DFT results

[HSE06 hybrid DFT] single H substituting for one O in amorphous In–Si oxide of composition In:Si = 5:1, 11 sites able to capture electrons sampled, EF − E_CBM = 0 (remark: a learned potential made the glass; not checked against measurements): share of sites whose stable charge is +1 = 100 %
[HSE06 (relaxed in HSE06)] single H substituting for one O in amorphous In–Al oxide of composition In:Al = 2:1, 5 sites able to capture electrons sampled, EF − E_CBM = 0 (remark: a learned potential made the glass; not checked against measurements): share of sites whose stable charge is +1 = 100 %
[r2SCAN meta-GGA] single H substituting for one O in amorphous In–Ge oxide of composition In:Ge = 5:1, 12 sites able to capture electrons sampled, EF − E_CBM = 0 (remark: a learned potential made the glass; not checked against measurements): share of sites whose stable charge is +1 = 100 %